DFT-r2SCAN gives monoclinic In2BiSbSe4 (#10) (biaxially strained by -1.6% in the (001) plane) a largest Bi–ligand distance in the first coordination shell of 2.964 Å and a (001) out-of-plane strain of 2.003 %. rVV10 gives rhombohedral Sr2HgI4 (#166) (fixed Ca2HgI4 cell) a calculated lowest direct band-gap energy E_dir of 2.905 eV. DFT-PBEsol gives tetragonal PdIn2 (#140) an average volume per atom of 20.0 Å^3/atom. HLE16 predicts that rhombohedral Ag3AuTeSe (#146) (remark: doubtful) has a direction-averaged optical dielectric constant of 7.827 and a static refractive index n(0) averaged over directions of 2.798. PBEsol+SOC gives triclinic CsH2N (#1) an average volume per atom of 18.5 Å^3/atom. HISS predicts that W5Ag (Cmmm) (+1% biaxial strain in the (001) plane) has an average volume per atom of 16.2 Å^3/atom. Stillinger-Weber (force field) predicts that monoclinic Hg3Zn3Se3STe2 (#8) has a K_0 of 61 GPa. DFT-r2SCAN predicts that Cd2ZnS2Te (I-4m2) has an E_form of -0.72 eV atom⁻¹. MACE-MPA-0 (machine-learned potential) gives tetragonal YZrC2 (#123) a VRH shear modulus G of 105.8 GPa, a modulus of elasticity (Hill average) of 261.1 GPa, an elastic stiffness constant C11 of 309.9 GPa, an elastic stiffness constant C12 of 94.35 GPa, an elastic stiffness constant C13 of 89.75 GPa and an elastic stiffness constant C33 of 305.9 GPa. evGW@r²SCAN predicts that monoclinic OsRuSb4 (#10) has a calculated bandgap energy of 0.74 eV. WC predicts that tetragonal Y2ZnIn (#123) (uniaxial [001] strain of +2.4%) has a density of states within about 0.2 eV of the Fermi energy of 0.768 states/eV per atom and an average electron speed at the Fermi level of 3.179 10⁵ m/s. rSCAN predicts that trigonal Mg2ZrN2 (#164) has a density of states within about 0.2 eV of the Fermi energy of 0.237 states/eV per atom. PET-OMat-S+D3(BJ) (machine-learned potential) predicts that triclinic KGaGeSeS3 (#1) (remark: without LO-TO splitting) has a highest Γ-point phonon frequency of 372 1/cm. SevenNet-0 (machine-learned potential) predicts that rhombohedral Mg2Cd3Se3Te2 (#160) has a VRH shear modulus G of 12.66 GPa, a modulus of elasticity (Hill average) of 34.38 GPa, an elastic stiffness constant C11 of 59.67 GPa, an elastic stiffness constant C12 of 31.21 GPa, an elastic stiffness constant C13 of 28.77 GPa and an elastic stiffness constant C33 of 65.93 GPa. DFT-PBEsol predicts that monoclinic BaSrAu4Ag2Zn4 (#12) has a density of states within about 0.4 eV of the Fermi energy of 0.364 states/eV per atom. DFT-HSE06 gives Ta2VNi (P4/mmm) a calculated bandgap energy of 0.00 eV. DFT-HSE06 gives cubic ordered Ba0.25Sr0.75O (#221) (biaxially strained by +1% in the (001) plane) an average volume per atom of 18.5 Å^3/atom. PET-MAD-S 1.6 (machine-learned potential) gives triclinic KC4N3 (#2) an E_form of 0.02 eV atom⁻¹. AM05 predicts that monoclinic GaAl2N2P (#4) (remark: doubtful) has an average electron effective mass of 0.46 m_e. DFT-PBEsol gives monoclinic Ti3Mo2WB6 (#5) a Debye temperature from elastic constants of 815.3 K. MACE-MPA-0 (machine-learned potential) predicts that tetragonal ScPd4AlGa2 (#123) (remark: doubtful: it relaxed to a cell whose proportions differ from the given one's by over 8%) has a min. optical phonon freq. at Γ (imag. as negative) of 74.73 1/cm. HSE12s predicts that orthorhombic LaNiO3 (#74) (shear strain of +1.5% between the [010] and [001] directions) (remark: doubtful: the cell may not be fully relaxed) has a density of states within about 0.2 eV of the Fermi energy of 0.112 states/eV per atom, a strain energy of 0.793 meV atom⁻¹ and a shear stress τ of 1.602 GPa. SevenNet-l3i5 (machine-learned potential) gives trigonal Rb2KAlF6 (#164) an average volume per atom of 22.5 Å^3/atom. PBEsol+DMFT gives cubic Ca2RuH6 (#225) a calculated bandgap energy of 2.72 eV. rigid-ion Morse (force field) predicts that monoclinic Sr2SiO4 (#11) has a min. optical phonon freq. at Γ (imag. as negative) of 43.77 1/cm. PBEsol+DMFT predicts that orthorhombic SnVGe2 (#26) (fixed SnSiGe2 cell) has a maximum long-time d-shell magnetic moment in the paramagnetic phase of 1.233 Bohr magnetons, a largest instantaneous d-electron local moment of 2.285 Bohr magnetons and a quasiparticle mass renormalisation of 1.939. mTASK predicts that tetragonal Sc3GaAlN5 (#107) (fixed Sc3InAlN5 cell) has a calculated lowest direct band-gap energy E_dir of 1.477 eV. BEEF-vdW gives tetragonal Cs2PbCl2At2 (#139) (uniaxial [110] strain of -1%) a calculated bandgap energy of 2.47 eV. DFT-PBEsol predicts that rhombohedral Pb4CdSe2Te3 (#160) has an E_form of -0.41 eV atom⁻¹. PET-MAD-S 1.6 (machine-learned potential) predicts that monoclinic Ba4Zn2BiAsSb2 (#6) has an average volume per atom of 35.1 Å^3/atom. DFT-r2SCAN gives monoclinic NiAgCu3Al2 (#8) a crystallographic density D_x of 7.613 g/cm³, a mean distance to the closest neighbouring atom of 2.488 Å, a unit cell dimension a of 9.248 Å, a b of 3.007 Å, a c lattice constant of 6.516 Å and a β angle of the conventional unit cell of 98.19 deg. DFT-r2SCAN gives GaAlBP3 (Imm2) an average volume per atom of 17.3 Å^3/atom.